Q: What does vdW-DF give for a N substitutional on O (site 3 of 4) in ScInSi₂O₇ (C2, monoclinic) (14.3% N substitution)?
A: The M_tot per cell is 1 Bohr magnetons and the maximum site-projected spin moment is 0.756 Bohr magnetons.

Q: What does DFT (PBEsol) give for the TaNiB₂ (001) surface (Pnma, orthorhombic) (8.1 Å thick layer)?
A: The calculated E_gap is 0.00 eV.

Task: estimate the DFT (PBE) result for the Zr₄AuP (101) surface (P4/mcc, tetragonal) (4.1 Å thick layer).
Answer: E_vac − E_F 3.12 eV

Q: What does DFT (r2SCAN) give for orthorhombic PdGe?
A: The N(E) within ~0.4 eV of E_F is 0.262 states/eV per atom.

Task: estimate the DFT (r2SCAN) result for the CaCuP (11-20) surface (P6₃/mmc, hexagonal) (4.0 Å thick layer).
Answer: ionization potential 3.89 eV

Task: estimate the DFT (PBEsol) result for the Li₂HfO₃ (100) surface (C2/m, monoclinic) (4.7 Å thick layer).
Answer: calculated E_gap 3.99 eV

Q: What does BLYP give for the (010) surface of GeSc2SeTe3 (Imm2) (8.8 Å film)?
A: The electron affinity is 3.71 eV.

Q: What does GFN1-xTB (tight binding) give for ordered In₀.₇₅Ga₀.₂₅N (Cm, monoclinic)?
A: The volume is 16.1 Å³ per atom.

Q: What does PET-OMat-S+D3(BJ) (machine-learned potential) give for the NaCl-type CsCl (110) surface (7.5 Å thick layer)?
A: The surface energy σ is 0.26 J/m2.

Task: estimate the EAM (force field) result for the CoAgCu₂ (110) surface (P4/mmm, tetragonal) (7.6 Å thick layer).
Answer: surface energy σ 1.38 J/m2

Task: estimate the DFT (r2SCAN) result for Mn substituting for Fe in C15 HfFe2 (Fd-3m) (1 in 16).
Answer: N(E) within ~0.4 eV of E_F 0.467 states/eV per atom, near-E_F spin polarization 2.35 %, M_tot per cell 29.29 Bohr magnetons and maximum site-projected spin moment 2.694 Bohr magnetons

Task: estimate the DFT (PBEsol) result for ordered Sc₀.₁₂₅Ga₀.₁₂₅Al₀.₇₅N (F-43m, cubic).
Answer: ε(0) 9.5

Task: estimate the PET-OMAD-S (machine-learned potential) result for the (11-20) surface of TiNbAlC (P-6m2) (6.1 Å film).
Answer: surface energy σ 2.63 J/m2

Task: estimate the DFT (PBEsol) result for Li₂AgAuO₂ (Fmmm, orthorhombic).
Answer: ΔH_f -1.05 eV per atom

Task: estimate the DFT-LDA result for a (001)-oriented film of NiSi (approximately 14 Å thick).
Answer: E_vac − E_F 4.48 eV

Task: estimate the DFT-LDA result for an Ag substitutional on Au (site 1 of 2) in AuSn₂In₂ (C2, monoclinic) (substitution level 1/6) (remark: doubtful: it includes the strain energy of another functional's geometry).
Answer: energy of substitution 0.56 eV

Q: What does DFT (PBEsol) give for LaNdO₃ (P3m1, trigonal)?
A: The total magnetic moment per atom is 0.60 μ_B/atom.

Task: estimate the DFT (PBE) result for a (10-10)-oriented film of CrSb (≈10 Å thick, Sb → P substitution at the outermost Sb sites).
Answer: total magnetic moment per atom 1.46 μ_B/atom

Q: What does DFT (PBE) give for K₂AuBi (Cmcm, orthorhombic) (remark: doubtful)?
A: The mean electronic dielectric constant ε_∞ is 9.392 and the static refractive index n(0) averaged over directions is 3.065.

Task: estimate the MACE-MPA-0 (machine-learned potential) result for the Na₃Cl₂Br (11-20) surface (P-6m2, hexagonal) (4.0 Å thick layer).
Answer: surface energy σ 0.16 J/m2

Q: What does DFT-LDA give for ordered InBr₀.₅I₀.₅ (Amm2, orthorhombic)?
A: The volume is 31.4 Å³ per atom.

Q: What does DFT (PBEsol) give for the (100) surface of MnVO4 (Cmmm) (9.4 Å film)?
A: The E_vac − E_F is 6.31 eV.

Task: estimate the DFT (PBEsol) result for RbK₂AuO (P4/mmm, tetragonal) (remark: doubtful: the cell and its end members may not have kept one structure).
Answer: enthalpy of mixing ΔH_mix from the Pm-3m end members K₃AuO and Rb₃AuO 1.233 meV atom⁻¹

Task: estimate the DFT (PBE) result for a neutral Nb-on-Ta antisite in TaNbCo4 (F-43m) (24-atom cell).
Answer: mean radial displacement of the defect's first coordination shell (positive outward) 0.002 Å and largest displacement of a host atom 0.009 Å

Task: estimate the rev-vdW-DF2 result for the (10-10) surface of ZrN (P63/mmc) (8.3 Å film).
Answer: E_vac − E_F 3.55 eV
Experimentally, ZrN (Fm-3m) has a work function of 3.9 eV.

Q: What does DFT (PBE) give for the (001) surface of YSc2N3 (Cmcm) (9.3 Å film)?
A: The calculated E_gap is 0.31 eV.

Q: What does DFT (PBEsol) give for the (100) surface of CaCo2P2 (I4/mmm) (5.7 Å film)?
A: The total magnetic moment per atom is 0.00 μ_B/atom.

Q: What does DFT (PBEsol) give for the ScTaC₂ (11-20) surface (R-3m, rhombohedral) (4.8 Å thick layer)?
A: The E_vac − E_F is 3.94 eV.

Task: estimate the DFT-LDA result for the CdGePAs (11-20) surface (R3m, rhombohedral) (6.2 Å thick layer).
Answer: N(E) within ~0.2 eV of E_F 0.326 states/eV per atom

Q: What does DFT (PBE) give for a neutral Ga-site vacancy (site 4 of 4) in InGa₂N₃ (P3m1, trigonal) (simulation box of 36 atoms) (remark: doubtful: the moment doesn't fit the electron count, so bands are partly filled on this k-mesh)?
A: The calculated energy separation between the highest filled and lowest empty states is 0.000 eV.

Task: estimate the PBE+D3(BJ) result for a 2D slab of PbSiN₂ (P3m1, trigonal) (layer number N = 1) (remark: doubtful).
Answer: ionization potential 5.97 eV

Q: What does r2SCAN+D3(BJ) give for ordered BiSbSe₁.₅S₁.₅ (Pm, monoclinic) (remark: doubtful: it includes the strain energy of another functional's geometry)?
A: The ΔH_f is -0.37 eV per atom.